| Crystal | Symmetry | Functional | Result |
|---|---|---|---|
| ordered PdIn₀.₂₅Al₀.₇₅ | R3 | DFT-r2SCAN | electrons per atom (filled shells, Pd 4d) 9.3; band centre from the Fermi level (filled shells, Pd 4d) -3.58 eV; electrons per atom (filled shells, In 5s) 1.0; band centre from the Fermi level (filled shells, In 5s) -6.50 eV; electrons per atom (filled shells, In 5p) 2.1; band centre from the Fermi level (filled shells, In 5p) -3.81 eV |
| KEu₂I₅ | P2₁/c | r2SCAN+rVV10 | electrons per atom (filled shells, K 3p) 6.0; band centre from the valence band top (filled shells, K 3p) -15.46 eV; electrons per atom (filled shells, Eu 5d) 1.3; electrons per atom (filled shells, Eu 4f) 7.0; band centre from the valence band top (filled shells, Eu 4f) -0.21 eV; electrons per atom (filled shells, I 5p) 5.4 |
| LiAcNp₂N₄ | Cmcm | DFT-r2SCAN | electrons per atom (filled shells, Np 5f) 3.8; band centre from the Fermi level (filled shells, Np 5f) -1.19 eV; electrons per atom (filled shells, N 2p) 3.9; band centre from the Fermi level (filled shells, N 2p) -3.01 eV |
| tetragonal Heusler Rh₂FeSn | - | DFT-r2SCAN | electrons per atom (filled shells, Rh 4d) 8.5; band centre from the Fermi level (filled shells, Rh 4d) -2.95 eV; electrons per atom (filled shells, Fe 3d) 6.4; band centre from the Fermi level (filled shells, Fe 3d) -3.95 eV; electrons per atom (filled shells, Sn 5s) 1.3; band centre from the Fermi level (filled shells, Sn 5s) -8.93 eV |
| CaCrTeO₆ | P3̄1c | DFT-r2SCAN | electrons per atom (filled shells, Cr 3d) 3.9; band centre from the valence band top (filled shells, Cr 3d) -2.80 eV; electrons per atom (filled shells, Te 5s) 0.7; band centre from the valence band top (filled shells, Te 5s) -9.72 eV; electrons per atom (filled shells, Te 5p) 1.2; band centre from the valence band top (filled shells, Te 5p) -5.92 eV |
| C₆H₁₆Cl₂N₂Pd | Cc | r2SCAN+rVV10 | electrons per atom (filled shells, N 2p) 3.2; band centre from the valence band top (filled shells, N 2p) -5.23 eV; electrons per atom (filled shells, H 1s) 0.7; band centre from the valence band top (filled shells, H 1s) -5.27 eV; electrons per atom (filled shells, Pd 4d) 8.8; band centre from the valence band top (filled shells, Pd 4d) -1.27 eV |
| Y₉Al₃O₂ | P3̄m1 | DFT-r2SCAN | electrons per atom (filled shells, Y 4d) 2.0; band centre from the Fermi level (filled shells, Y 4d) -1.72 eV; electrons per atom (filled shells, Al 3p) 2.5; band centre from the Fermi level (filled shells, Al 3p) -1.83 eV; electrons per atom (filled shells, O 2p) 4.9; band centre from the Fermi level (filled shells, O 2p) -6.43 eV |
| wadeite-type Rb₂TiSi₃O₉ | - | DFT-r2SCAN | electrons per atom (filled shells, Rb 4p) 6.0; band centre from the valence band top (filled shells, Rb 4p) -8.71 eV; electrons per atom (filled shells, Ti 3d) 1.9; band centre from the valence band top (filled shells, Ti 3d) -3.28 eV; electrons per atom (filled shells, Si 3p) 0.9; band centre from the valence band top (filled shells, Si 3p) -4.36 eV |
| ZrAuZn₁₁ | C2/m | DFT-r2SCAN | electrons per atom (filled shells, Zr 4d) 3.8; band centre from the Fermi level (filled shells, Zr 4d) -1.83 eV; electrons per atom (filled shells, Au 5d) 9.7; band centre from the Fermi level (filled shells, Au 5d) -5.72 eV; electrons per atom (filled shells, Zn 3d) 10; band centre from the Fermi level (filled shells, Zn 3d) -7.86 eV |
| Sr₂AgPuO₆ | C2/m | r2SCAN+U | electrons per atom (filled shells, Ag 4d) 9.7; band centre from the valence band top (filled shells, Ag 4d) -2.25 eV; electrons per atom (filled shells, Pu 6d) 1.7; band centre from the valence band top (filled shells, Pu 6d) -4.31 eV; electrons per atom (filled shells, Pu 5f) 4.7; band centre from the valence band top (filled shells, Pu 5f) -2.70 eV |
| dinickel nitride (Ni₂N) | P4/mmm | DFT-r2SCAN | electrons per atom (filled shells, Ni 3d) 8.6; band centre from the Fermi level (filled shells, Ni 3d) -2.10 eV; electrons per atom (filled shells, N 2p) 4.3; band centre from the Fermi level (filled shells, N 2p) -6.28 eV |
| Ta2AgAl3 | P63/mmc | DFT-r2SCAN | electrons per atom (filled shells, Ta 5d) 4.2; band centre from the Fermi level (filled shells, Ta 5d) -1.98 eV; electrons per atom (filled shells, Ag 4d) 9.6; band centre from the Fermi level (filled shells, Ag 4d) -6.54 eV; electrons per atom (filled shells, Al 3p) 2.4; band centre from the Fermi level (filled shells, Al 3p) -4.08 eV |
| Ba2Te3O10 | C2/m | DFT-r2SCAN | electrons per atom (filled shells, O 2p) 5.0; band centre from the valence band top (filled shells, O 2p) -3.65 eV |
| Ba2ScCmO6 | Fm-3m | DFT-r2SCAN | electrons per atom (filled shells, Cm 5f) 6.8; band centre from the Fermi level (filled shells, Cm 5f) -2.47 eV; electrons per atom (filled shells, O 2p) 4.9; band centre from the Fermi level (filled shells, O 2p) -2.60 eV |
| K₂UTiS₆ | Cm | DFT-r2SCAN | electrons per atom (filled shells, S 3p) 4.5; band centre from the valence band top (filled shells, S 3p) -2.45 eV |
| Ti₅CoAs₂ | I4/mcm | DFT-r2SCAN | electrons per atom (filled shells, Ti 3d) 3.0; band centre from the Fermi level (filled shells, Ti 3d) -1.66 eV; electrons per atom (filled shells, Co 3d) 7.8; band centre from the Fermi level (filled shells, Co 3d) -2.16 eV; electrons per atom (filled shells, As 4s) 1.5; band centre from the Fermi level (filled shells, As 4s) -12.02 eV |
| NiPTe | Pbcn | r2SCAN+rVV10 | electrons per atom (filled shells, Te 5p) 4.2; band centre from the Fermi level (filled shells, Te 5p) -4.03 eV |
| Cs₂ZnOs(CN)₆ | Fm3̄m | DFT-r2SCAN | electrons per atom (filled shells, Cs 5p) 6.0; band centre from the valence band top (filled shells, Cs 5p) -7.79 eV; electrons per atom (filled shells, Zn 3d) 9.9; band centre from the valence band top (filled shells, Zn 3d) -4.52 eV; electrons per atom (filled shells, Os 5d) 6.7; band centre from the valence band top (filled shells, Os 5d) -2.45 eV |
| BaSb2 | P21/m | r2SCAN+rVV10 | electrons per atom (filled shells, Ba 5p) 6.0; band centre from the Fermi level (filled shells, Ba 5p) -14.06 eV; electrons per atom (filled shells, Sb 5s) 1.8; band centre from the Fermi level (filled shells, Sb 5s) -9.40 eV; electrons per atom (filled shells, Sb 5p) 3.8; band centre from the Fermi level (filled shells, Sb 5p) -2.72 eV |
| V3PtN | Pmmm | DFT-r2SCAN | electrons per atom (filled shells, V 3d) 3.8; band centre from the Fermi level (filled shells, V 3d) -2.15 eV; electrons per atom (filled shells, Pt 5d) 8.8; band centre from the Fermi level (filled shells, Pt 5d) -4.18 eV; electrons per atom (filled shells, N 2p) 4.1; band centre from the Fermi level (filled shells, N 2p) -6.16 eV |
| C₆H₄BO₂Cl | C2/c | r2SCAN+rVV10 | electrons per atom (filled shells, O 2p) 4.6; band centre from the valence band top (filled shells, O 2p) -5.69 eV; electrons per atom (filled shells, Cl 3p) 5.2; band centre from the valence band top (filled shells, Cl 3p) -3.90 eV |
| Zr₅SbAs₂ | I4/mcm | DFT-r2SCAN | electrons per atom (filled shells, As 4s) 1.5; band centre from the Fermi level (filled shells, As 4s) -11.87 eV; electrons per atom (filled shells, As 4p) 3.6; band centre from the Fermi level (filled shells, As 4p) -4.05 eV |
| Zr₈Cu | I4/mmm | DFT-r2SCAN | electrons per atom (filled shells, Zr 4d) 3.1; band centre from the Fermi level (filled shells, Zr 4d) -1.37 eV; electrons per atom (filled shells, Cu 3d) 9.7; band centre from the Fermi level (filled shells, Cu 3d) -2.76 eV |
| Ce₂BiN | P4/nmm | r2SCAN+rVV10 | electrons per atom (filled shells, Bi 6p) 3.7; band centre from the Fermi level (filled shells, Bi 6p) -2.09 eV; electrons per atom (filled shells, N 2p) 3.8; band centre from the Fermi level (filled shells, N 2p) -3.20 eV |